Relaxed structures from a DFT study of these cases:
- tricarbonyl(trimethylenemethane)ruthenium adsorbed on a full inhibitor layer of (dimethylamino)dimethyl(octyl)silane (bound by SiMe2(nOct)(NMe2) → SiC12H28N* + ½ H2; 1.1 per nm²) on bare TiN(100)
- the reaction Ru(tmm)(CO)3 → Ru(tmm)(CO)2* + CO* (Ru(tmm)(CO)3 = tricarbonyl(trimethylenemethane)ruthenium) at a full inhibitor layer of (dimethylamino)dimethyl(octyl)silane (bound by SiMe2(nOct)(NMe2) → SiC12H28N* + ½ H2; 1.1 per nm²) on bare TiN(100)
- tricarbonyl(trimethylenemethane)ruthenium adsorbed on a full inhibitor layer of (dimethylamino)dimethyl(octyl)silane (bound by SiMe2(nOct)(NMe2) → SiC12H28N* + ½ H2; 1.1 per nm²), less one molecule per cell, on bare TiN(100)

They can include metastable forms and reference structures, such as a clean host or a free molecule. Learned potentials proposed many of the starting structures, and made any amorphous part.

A slab (C31H62N82O3RuSi2Ti80), relaxed in r2SCAN+rVV10 with the first 80 atoms held:
261
Lattice="13.3585 0 0 0 13.3585 0 0 0 30" pbc="T T F"
N 0 0 6
N 6.679 0 6
Ti 4.676 0.668 6
Ti 11.355 0.668 6
N 2.672 1.336 6
N 9.351 1.336 6
Ti 0.668 2.004 6
Ti 7.347 2.004 6
N 5.343 2.672 6
N 12.023 2.672 6
Ti 3.34 3.34 6
Ti 10.019 3.34 6
N 1.336 4.008 6
N 8.015 4.008 6
Ti 6.011 4.676 6
Ti 12.691 4.676 6
N 4.008 5.343 6
N 10.687 5.343 6
Ti 2.004 6.011 6
Ti 8.683 6.011 6
N 0 6.679 6
N 6.679 6.679 6
Ti 4.676 7.347 6
Ti 11.355 7.347 6
N 2.672 8.015 6
N 9.351 8.015 6
Ti 0.668 8.683 6
Ti 7.347 8.683 6
N 5.343 9.351 6
N 12.023 9.351 6
Ti 3.34 10.019 6
Ti 10.019 10.019 6
N 1.336 10.687 6
N 8.015 10.687 6
Ti 6.011 11.355 6
Ti 12.691 11.355 6
N 4.008 12.023 6
N 10.687 12.023 6
Ti 2.004 12.691 6
Ti 8.683 12.691 6
Ti 0 0 8.112
Ti 6.679 0 8.112
N 4.676 0.668 8.112
N 11.355 0.668 8.112
Ti 2.672 1.336 8.112
Ti 9.351 1.336 8.112
N 0.668 2.004 8.112
N 7.347 2.004 8.112
Ti 5.343 2.672 8.112
Ti 12.023 2.672 8.112
N 3.34 3.34 8.112
N 10.019 3.34 8.112
Ti 1.336 4.008 8.112
Ti 8.015 4.008 8.112
N 6.011 4.676 8.112
N 12.691 4.676 8.112
Ti 4.008 5.343 8.112
Ti 10.687 5.343 8.112
N 2.004 6.011 8.112
N 8.683 6.011 8.112
Ti 0 6.679 8.112
Ti 6.679 6.679 8.112
N 4.676 7.347 8.112
N 11.355 7.347 8.112
Ti 2.672 8.015 8.112
Ti 9.351 8.015 8.112
N 0.668 8.683 8.112
N 7.347 8.683 8.112
Ti 5.343 9.351 8.112
Ti 12.023 9.351 8.112
N 3.34 10.019 8.112
N 10.019 10.019 8.112
Ti 1.336 10.687 8.112
Ti 8.015 10.687 8.112
N 6.011 11.355 8.112
N 12.691 11.355 8.112
Ti 4.008 12.023 8.112
Ti 10.687 12.023 8.112
N 2.004 12.691 8.112
N 8.683 12.691 8.112
N 0 -0.001 10.237
N 6.681 0.003 10.233
Ti 4.678 0.678 10.24
Ti 11.357 0.67 10.222
N 2.674 1.338 10.241
N 9.348 1.331 10.24
Ti 0.67 2.003 10.224
Ti 7.349 2.039 10.216
N 12.016 2.674 10.24
Ti 3.359 3.342 10.239
Ti 9.997 3.35 10.233
N 1.339 4.007 10.237
Ti 6.02 4.654 10.221
Ti 12.684 4.674 10.229
N 4.013 5.348 10.234
N 10.684 5.344 10.246
Ti 2.005 6.012 10.225
Ti 8.676 5.981 10.229
N 0.001 6.678 10.239
N 6.682 6.682 10.232
Ti 11.358 7.346 10.222
Ti 4.679 7.359 10.24
N 2.676 8.019 10.243
N 9.349 8.009 10.237
Ti 0.672 8.682 10.225
Ti 7.351 8.72 10.213
N 12.017 9.352 10.24
Ti 3.361 10.021 10.242
Ti 9.999 10.029 10.227
N 1.341 10.686 10.239
N 8.013 10.69 10.249
Ti 6.022 11.334 10.224
Ti 12.687 11.354 10.223
N 4.014 12.026 10.238
N 10.686 12.024 10.245
Ti 2.005 12.69 10.225
Ti 8.675 12.664 10.228
N 5.346 2.67 10.251
N 8.011 4.009 10.254
N 5.348 9.349 10.256
Ti 6.68 0 12.213
Ti 2.676 1.339 12.236
Ti 9.364 1.337 12.226
Ti 12.027 2.669 12.236
Ti 1.332 4.005 12.228
Ti 10.675 5.339 12.248
Ti 3.998 5.354 12.244
Ti 6.686 6.677 12.21
Ti 13.356 6.678 12.233
Ti 2.678 8.023 12.237
Ti 9.364 8.018 12.219
Ti 12.026 9.349 12.231
Ti 1.327 10.688 12.231
Ti 3.996 12.025 12.248
Ti 10.685 12.02 12.242
Ti -0.001 13.357 12.232
N 7.362 1.981 12.289
Ti 5.352 2.681 12.342
N 5.993 4.701 12.299
N 7.369 8.664 12.281
Ti 5.377 9.357 12.344
N 5.997 11.377 12.306
N 4.682 0.671 12.391
N 11.356 0.667 12.381
N 0.667 2.006 12.378
N 3.337 3.343 12.388
N 10.015 3.333 12.404
N 12.689 4.673 12.392
N 1.997 6.016 12.386
N 8.677 6.015 12.396
N 11.357 7.344 12.383
N 4.688 7.354 12.392
N 0.669 8.684 12.386
N 3.341 10.02 12.394
N 10.022 10.013 12.399
Ti 8.019 10.682 12.441
N 12.69 11.353 12.387
N 1.997 12.693 12.389
N 8.682 12.695 12.391
Ti 7.995 3.989 12.453
H 7.219 1.156 14.515
H 3.202 5.097 14.499
H 4.897 5.681 14.533
H 7.52 7.941 14.515
N 6 2.867 14.618
C 7.24 3.753 14.574
C 7.343 10.495 14.576
H 3.191 11.533 14.586
H 4.838 12.239 14.56
N 6.168 9.544 14.665
H 3.383 1.61 14.782
H 3.8 8.056 14.848
H 12.022 0.271 14.932
H 1.005 1.02 14.944
H 12.516 2.734 14.89
H 1.67 3.442 14.866
H 6.96 4.763 14.905
H 7.011 11.501 14.87
H 9.994 1.739 15.029
H 10.18 5.253 14.959
H 12.49 6.244 14.983
H 1.464 7.151 15.004
H 10.525 7.768 14.986
H 12.874 8.726 15.013
H 1.863 9.624 14.978
H 9.678 12.625 15.024
H 5.549 0.842 15.059
C 6.388 1.538 15.118
C 4.118 5.16 15.099
H 5.893 7.474 15.066
C 6.668 8.24 15.133
C 4.108 11.686 15.164
H 7.949 3.371 15.323
H 8.09 10.188 15.324
H 8.842 6.159 15.616
C 3.285 2.242 15.678
C 1.862 2.808 15.745
Si 4.703 3.487 15.677
Si 4.859 10.071 15.748
C 11.816 0.892 15.815
C 0.825 1.694 15.794
C 12.72 2.118 15.783
C 9.881 5.88 15.814
C 3.624 8.651 15.756
C 2.144 9.008 15.842
C 10.319 1.138 15.893
H 3.871 5.805 15.944
C 12.242 6.849 15.87
C 10.746 7.137 15.857
C 1.24 7.781 15.877
C 13.109 8.1 15.886
O 0.268 11.568 15.868
H 8.456 0.059 15.98
H 3.851 12.336 16.005
C 9.524 13.19 15.953
H 6.747 1.581 16.156
H 7.031 8.286 16.17
H 3.433 1.557 16.524
H 12.506 2.764 16.643
H 1.745 3.465 16.616
H 3.885 7.988 16.592
H 12.109 0.289 16.677
H 1.011 1.092 16.693
H 12.5 6.225 16.734
H 10.478 7.729 16.742
H 1.96 9.628 16.725
H 10.091 1.745 16.78
H 1.49 7.168 16.755
H 12.859 8.71 16.765
H 9.25 4.206 17.041
C 0.422 11.694 16.995
C 9.947 5.045 17.087
H 10.87 11.885 17.076
C 9.865 12.305 17.148
H 9.166 11.468 17.217
H 10.944 4.633 17.254
C 5.348 3.689 17.424
H 6.199 4.374 17.455
C 5.504 10.364 17.482
H 6.188 11.215 17.513
H 5.657 2.744 17.874
H 6.024 9.495 17.893
H 9.687 5.65 17.96
H 4.561 4.109 18.058
H 4.667 10.593 18.149
H 9.808 12.87 18.084
H 0.935 9.048 18.645
H 11.983 9.889 18.788
C 2.409 12.646 18.799
O 3.46 13.102 18.757
Ru 0.656 11.893 18.89
C 13.092 0.2 19.068
O 12.53 1.184 19.227
C 1.22 9.775 19.396
C 12.312 10.588 19.547
H 2.218 9.672 19.804
H 11.53 11.123 20.071
C 0.197 10.351 20.213
C 0.634 11.402 21.078
H 1.619 11.334 21.522
H 13.253 11.955 21.642

A slab (C31H62N82O3RuSi2Ti80), relaxed in r2SCAN+rVV10 with the first 80 atoms held:
261
Lattice="13.3585 0 0 0 13.3585 0 0 0 30" pbc="T T F"
N 0 0 6
N 6.679 0 6
Ti 4.676 0.668 6
Ti 11.355 0.668 6
N 2.672 1.336 6
N 9.351 1.336 6
Ti 0.668 2.004 6
Ti 7.347 2.004 6
N 5.343 2.672 6
N 12.023 2.672 6
Ti 3.34 3.34 6
Ti 10.019 3.34 6
N 1.336 4.008 6
N 8.015 4.008 6
Ti 6.011 4.676 6
Ti 12.691 4.676 6
N 4.008 5.343 6
N 10.687 5.343 6
Ti 2.004 6.011 6
Ti 8.683 6.011 6
N 0 6.679 6
N 6.679 6.679 6
Ti 4.676 7.347 6
Ti 11.355 7.347 6
N 2.672 8.015 6
N 9.351 8.015 6
Ti 0.668 8.683 6
Ti 7.347 8.683 6
N 5.343 9.351 6
N 12.023 9.351 6
Ti 3.34 10.019 6
Ti 10.019 10.019 6
N 1.336 10.687 6
N 8.015 10.687 6
Ti 6.011 11.355 6
Ti 12.691 11.355 6
N 4.008 12.023 6
N 10.687 12.023 6
Ti 2.004 12.691 6
Ti 8.683 12.691 6
Ti 0 0 8.112
Ti 6.679 0 8.112
N 4.676 0.668 8.112
N 11.355 0.668 8.112
Ti 2.672 1.336 8.112
Ti 9.351 1.336 8.112
N 0.668 2.004 8.112
N 7.347 2.004 8.112
Ti 5.343 2.672 8.112
Ti 12.023 2.672 8.112
N 3.34 3.34 8.112
N 10.019 3.34 8.112
Ti 1.336 4.008 8.112
Ti 8.015 4.008 8.112
N 6.011 4.676 8.112
N 12.691 4.676 8.112
Ti 4.008 5.343 8.112
Ti 10.687 5.343 8.112
N 2.004 6.011 8.112
N 8.683 6.011 8.112
Ti 0 6.679 8.112
Ti 6.679 6.679 8.112
N 4.676 7.347 8.112
N 11.355 7.347 8.112
Ti 2.672 8.015 8.112
Ti 9.351 8.015 8.112
N 0.668 8.683 8.112
N 7.347 8.683 8.112
Ti 5.343 9.351 8.112
Ti 12.023 9.351 8.112
N 3.34 10.019 8.112
N 10.019 10.019 8.112
Ti 1.336 10.687 8.112
Ti 8.015 10.687 8.112
N 6.011 11.355 8.112
N 12.691 11.355 8.112
Ti 4.008 12.023 8.112
Ti 10.687 12.023 8.112
N 2.004 12.691 8.112
N 8.683 12.691 8.112
N -0.001 -0.001 10.235
N 6.68 0.002 10.234
Ti 4.679 0.678 10.24
Ti 11.355 0.667 10.219
N 2.676 1.338 10.24
N 9.348 1.331 10.24
Ti 0.671 2.001 10.222
Ti 7.349 2.04 10.217
N 12.017 2.673 10.239
Ti 3.362 3.341 10.238
Ti 9.999 3.352 10.234
N 1.34 4.007 10.236
Ti 6.025 4.653 10.223
Ti 12.685 4.678 10.227
N 4.014 5.347 10.236
N 10.685 5.344 10.246
Ti 2.003 6.017 10.228
Ti 8.678 5.981 10.233
N 0.001 6.679 10.234
N 6.681 6.681 10.235
Ti 11.36 7.343 10.226
Ti 4.675 7.359 10.244
N 2.676 8.018 10.242
N 9.349 8.008 10.24
Ti 0.675 8.679 10.228
Ti 7.347 8.717 10.214
N 12.018 9.352 10.241
Ti 3.357 10.018 10.243
Ti 9.996 10.029 10.227
N 1.338 10.687 10.238
Ti 6.021 11.332 10.224
Ti 12.684 11.356 10.223
N 4.013 12.026 10.237
N 10.683 12.023 10.244
Ti 2.004 12.692 10.222
Ti 8.673 12.663 10.229
N 5.347 2.669 10.252
N 8.014 4.009 10.257
N 5.345 9.349 10.256
N 8.011 10.688 10.251
Ti 13.356 0 12.228
Ti 2.676 1.339 12.234
Ti 9.365 1.336 12.225
Ti 12.026 2.667 12.23
Ti 1.333 4.002 12.222
Ti 3.998 5.349 12.242
Ti 0.006 6.682 12.239
Ti 6.684 6.678 12.214
Ti 9.363 8.015 12.223
Ti 12.022 9.353 12.229
Ti 1.325 10.692 12.226
Ti 3.994 12.028 12.245
Ti 10.677 12.019 12.241
Ti 6.683 13.355 12.213
N 7.365 1.981 12.287
Ti 5.36 2.677 12.343
N 5.995 4.698 12.303
Ti 10.686 5.339 12.252
Ti 2.677 8.025 12.25
N 7.363 8.659 12.283
N 5.992 11.378 12.306
N 4.683 0.67 12.391
N 11.355 0.666 12.378
N 0.668 2.005 12.378
N 3.339 3.341 12.392
N 10.02 3.332 12.409
N 12.697 4.67 12.372
N 2.002 6.012 12.378
N 8.68 6.014 12.409
N 11.358 7.35 12.384
N 4.685 7.351 12.394
N 0.666 8.692 12.377
Ti 5.358 9.359 12.35
N 3.337 10.024 12.39
N 10.018 10.011 12.4
Ti 8.006 10.667 12.44
N 12.687 11.354 12.388
N 1.996 12.695 12.385
N 8.678 12.692 12.394
Ti 8.005 3.991 12.458
H 7.315 1.172 14.509
H 4.87 5.59 14.514
H 7.324 7.846 14.515
H 4.776 12.313 14.549
N 6.043 2.845 14.636
C 7.259 3.76 14.587
H 3.171 5.025 14.589
C 7.301 10.431 14.558
H 3.186 11.48 14.562
H 11.283 6.05 14.686
H 13.323 7.577 14.719
N 6.071 9.532 14.654
H 3.507 1.508 14.782
H 3.048 7.611 14.763
H 2.091 9.097 14.826
H 1.18 0.757 14.933
H 12.605 2.362 14.9
H 1.681 3.217 14.888
H 6.952 4.769 14.897
H 0.877 6.067 14.861
H 7.009 11.449 14.854
H 12.173 13.274 14.863
H 10.151 1.356 15.027
H 9.826 12.227 15.007
H 5.661 0.801 15.068
C 6.478 1.523 15.122
H 12.232 4.619 15.051
C 4.117 5.095 15.138
H 5.66 7.495 15.056
C 6.489 8.201 15.127
C 4.072 11.728 15.154
H 8.024 10.09 15.315
H 7.966 3.41 15.354
C 0.406 6.873 15.442
C 2.56 8.325 15.446
C 11.672 5.436 15.515
H 9.02 6.307 15.634
C 3.373 2.122 15.686
Si 4.735 3.424 15.703
H 10.049 4.057 15.74
C 11.97 0.492 15.777
C 0.957 1.406 15.793
C 12.832 1.747 15.785
C 1.917 2.591 15.761
Si 4.904 10.197 15.828
C 10.473 0.739 15.879
C 9.656 12.808 15.925
H 8.59 13.055 15.912
H 3.939 5.758 15.988
O 0.722 11.054 15.962
H 3.741 12.386 15.962
H 6.846 1.569 16.158
C 1.474 7.602 16.248
H 6.852 8.22 16.166
C 10.493 4.882 16.307
C 12.653 6.29 16.311
C 3.607 8.946 16.375
H 3.564 1.436 16.522
H 1.754 3.226 16.642
C 9.418 5.927 16.58
H 12.285 13.21 16.604
H 1.181 0.802 16.682
H 12.581 2.367 16.655
H 10.262 1.335 16.777
H 12.126 7.109 16.815
H 1.953 6.888 16.932
H 4.122 8.149 16.929
H 0.978 8.344 16.887
H 8.583 5.506 17.143
H 13.097 5.673 17.103
H 9.809 6.777 17.145
C 0.817 11.285 17.08
H 10.963 11.526 17.115
C 9.95 11.933 17.139
H 10.853 4.45 17.249
H 3.071 9.512 17.151
H 9.259 11.088 17.185
H 6.418 11.56 17.271
C 5.803 10.668 17.407
C 5.362 3.629 17.456
H 6.17 4.363 17.507
H 6.456 9.87 17.768
H 5.726 2.693 17.885
H 4.548 3.984 18.095
H 9.844 12.505 18.066
H 5.077 10.883 18.196
O 3.579 13.213 18.826
H 1.662 8.867 18.942
H 12.607 9.36 18.94
C 2.594 12.629 18.863
Ru 0.956 11.648 18.959
C 13.173 13.182 19.02
O 12.485 0.73 19.141
C 1.8 9.679 19.643
C 12.793 10.154 19.653
H 2.783 9.76 20.09
H 11.918 10.601 20.107
C 0.668 10.152 20.377
C 0.908 11.314 21.174
H 1.872 11.426 21.654
H 0.071 11.792 21.667

A slab (C24H56N82Si2Ti80), relaxed in r2SCAN+rVV10 with the first 80 atoms held:
244
Lattice="13.3585 0 0 0 13.3585 0 0 0 25" pbc="T T F"
N 0 0 6
N 6.679 0 6
Ti 4.676 0.668 6
Ti 11.355 0.668 6
N 2.672 1.336 6
N 9.351 1.336 6
Ti 0.668 2.004 6
Ti 7.347 2.004 6
N 5.343 2.672 6
N 12.023 2.672 6
Ti 3.34 3.34 6
Ti 10.019 3.34 6
N 1.336 4.008 6
N 8.015 4.008 6
Ti 6.011 4.676 6
Ti 12.691 4.676 6
N 4.008 5.343 6
N 10.687 5.343 6
Ti 2.004 6.011 6
Ti 8.683 6.011 6
N 0 6.679 6
N 6.679 6.679 6
Ti 4.676 7.347 6
Ti 11.355 7.347 6
N 2.672 8.015 6
N 9.351 8.015 6
Ti 0.668 8.683 6
Ti 7.347 8.683 6
N 5.343 9.351 6
N 12.023 9.351 6
Ti 3.34 10.019 6
Ti 10.019 10.019 6
N 1.336 10.687 6
N 8.015 10.687 6
Ti 6.011 11.355 6
Ti 12.691 11.355 6
N 4.008 12.023 6
N 10.687 12.023 6
Ti 2.004 12.691 6
Ti 8.683 12.691 6
Ti 0 0 8.112
Ti 6.679 0 8.112
N 4.676 0.668 8.112
N 11.355 0.668 8.112
Ti 2.672 1.336 8.112
Ti 9.351 1.336 8.112
N 0.668 2.004 8.112
N 7.347 2.004 8.112
Ti 5.343 2.672 8.112
Ti 12.023 2.672 8.112
N 3.34 3.34 8.112
N 10.019 3.34 8.112
Ti 1.336 4.008 8.112
Ti 8.015 4.008 8.112
N 6.011 4.676 8.112
N 12.691 4.676 8.112
Ti 4.008 5.343 8.112
Ti 10.687 5.343 8.112
N 2.004 6.011 8.112
N 8.683 6.011 8.112
Ti 0 6.679 8.112
Ti 6.679 6.679 8.112
N 4.676 7.347 8.112
N 11.355 7.347 8.112
Ti 2.672 8.015 8.112
Ti 9.351 8.015 8.112
N 0.668 8.683 8.112
N 7.347 8.683 8.112
Ti 5.343 9.351 8.112
Ti 12.023 9.351 8.112
N 3.34 10.019 8.112
N 10.019 10.019 8.112
Ti 1.336 10.687 8.112
Ti 8.015 10.687 8.112
N 6.011 11.355 8.112
N 12.691 11.355 8.112
Ti 4.008 12.023 8.112
Ti 10.687 12.023 8.112
N 2.004 12.691 8.112
N 8.683 12.691 8.112
N -0.001 -0.001 10.236
N 6.68 0.003 10.234
Ti 4.679 0.678 10.24
Ti 11.355 0.667 10.22
N 2.676 1.339 10.241
N 9.348 1.331 10.24
Ti 0.671 2.001 10.222
Ti 7.349 2.04 10.217
N 12.018 2.673 10.24
Ti 3.362 3.341 10.239
Ti 9.999 3.351 10.234
N 1.34 4.007 10.237
Ti 6.024 4.653 10.222
Ti 12.685 4.678 10.227
N 4.013 5.347 10.237
N 10.685 5.344 10.246
Ti 2.003 6.016 10.227
Ti 8.678 5.982 10.233
N 0.001 6.679 10.235
N 6.681 6.682 10.234
Ti 11.36 7.344 10.225
Ti 4.676 7.359 10.244
N 2.676 8.018 10.241
N 9.349 8.009 10.24
Ti 0.674 8.679 10.225
Ti 7.346 8.717 10.214
N 12.017 9.352 10.241
Ti 3.358 10.019 10.24
Ti 9.996 10.029 10.226
N 1.338 10.686 10.236
Ti 6.02 11.332 10.223
Ti 12.683 11.356 10.222
N 4.013 12.026 10.236
N 10.683 12.023 10.245
Ti 2.005 12.693 10.221
Ti 8.674 12.663 10.229
N 5.348 2.67 10.252
N 8.014 4.01 10.256
N 5.345 9.349 10.256
N 8.011 10.688 10.25
Ti 13.356 0 12.23
Ti 2.676 1.34 12.235
Ti 9.365 1.337 12.225
Ti 12.027 2.667 12.231
Ti 1.333 4.002 12.222
Ti 3.998 5.35 12.244
Ti 0.006 6.683 12.239
Ti 6.684 6.679 12.214
Ti 2.677 8.025 12.247
Ti 9.363 8.015 12.223
Ti 12.022 9.353 12.229
Ti 1.326 10.69 12.221
Ti 3.994 12.029 12.245
Ti 10.677 12.019 12.243
Ti 6.683 13.355 12.212
N 7.365 1.981 12.288
Ti 5.361 2.678 12.343
N 5.995 4.699 12.302
Ti 10.687 5.339 12.252
N 7.362 8.659 12.285
Ti 5.356 9.36 12.35
N 5.991 11.379 12.304
N 4.683 0.671 12.392
N 11.356 0.665 12.382
N 0.669 2.005 12.382
N 3.339 3.341 12.393
N 10.021 3.332 12.409
N 12.697 4.67 12.373
N 2.002 6.013 12.378
N 8.68 6.014 12.407
N 4.685 7.352 12.394
N 11.358 7.35 12.384
N 0.667 8.691 12.377
N 3.336 10.023 12.387
N 10.017 10.011 12.4
Ti 8.005 10.666 12.439
N 12.687 11.353 12.392
N 1.995 12.695 12.384
N 8.677 12.693 12.393
Ti 8.006 3.993 12.455
H 7.331 1.195 14.515
H 4.865 5.608 14.509
H 7.308 7.855 14.526
H 3.187 11.46 14.522
H 4.752 12.34 14.542
N 6.052 2.859 14.638
C 7.268 3.773 14.584
H 3.172 5.018 14.566
C 7.299 10.438 14.555
H 11.31 6.063 14.69
N 6.064 9.548 14.661
H 3.532 1.522 14.804
H 3.005 7.712 14.763
H 13.301 7.662 14.783
H 7.015 11.459 14.85
H 12.639 2.326 14.93
H 1.699 3.214 14.942
H 6.96 4.783 14.888
H 0.861 6.153 14.859
H 2.049 9.19 14.914
H 1.213 0.751 14.976
H 10.24 1.359 15.004
H 9.895 12.231 14.981
H 12.238 13.222 14.979
H 5.677 0.812 15.06
C 6.488 1.539 15.124
H 12.254 4.635 15.082
C 4.111 5.104 15.125
H 5.646 7.514 15.077
C 6.478 8.217 15.141
C 4.052 11.737 15.134
H 8.023 10.095 15.309
H 7.975 3.428 15.352
C 11.688 5.456 15.53
C 0.395 6.936 15.476
C 2.536 8.395 15.492
H 9.02 6.3 15.574
C 3.405 2.128 15.714
Si 4.751 3.446 15.707
C 0.992 1.394 15.841
C 12.868 1.736 15.831
C 1.946 2.583 15.809
H 10.069 4.068 15.757
Si 4.903 10.229 15.834
H 8.609 13.085 15.785
C 12.003 0.483 15.859
C 10.503 0.744 15.878
H 3.682 12.387 15.93
C 9.667 12.824 15.879
H 3.914 5.769 15.97
H 6.849 1.581 16.162
H 6.846 8.242 16.178
C 10.497 4.91 16.312
C 12.654 6.318 16.337
C 1.476 7.635 16.293
C 3.614 8.98 16.41
H 3.615 1.436 16.543
C 9.408 5.954 16.537
H 1.215 0.785 16.727
H 12.62 2.381 16.684
H 1.788 3.212 16.695
H 12.286 13.243 16.733
H 10.245 1.348 16.758
H 1.977 6.892 16.927
H 12.114 7.118 16.856
H 4.138 8.161 16.92
H 1 8.342 16.984
H 8.569 5.541 17.101
H 13.111 5.698 17.119
H 9.782 6.824 17.083
H 9.16 11.121 17.118
C 9.86 11.957 17.118
H 3.104 9.521 17.221
H 10.867 11.541 17.171
H 6.493 11.579 17.205
H 10.842 4.506 17.271
C 5.396 3.695 17.448
C 5.804 10.752 17.393
H 6.167 4.469 17.474
H 6.382 9.938 17.836
H 5.816 2.787 17.883
H 9.691 12.537 18.03
H 4.578 4.022 18.097
H 5.078 11.085 18.14
